Formula & Space group & Theory & Remark & Magnetic moment [μB per atom] \\
\hline
barium calcium phosphide (BaCa2P2) & #164 & r²SCAN+rVV10 & - & 0.00 \\
LaV2OF5 & #43 & DFT-r2SCAN & - & 0.00 \\
indium aluminum phosphide (InAlP2) & #33 & DFT-r2SCAN & - & 0.00 \\
calcium europium sulfide (CaEuS2) & #166 & r²SCAN+rVV10 & the magnetic order is undecided & 1.75 \\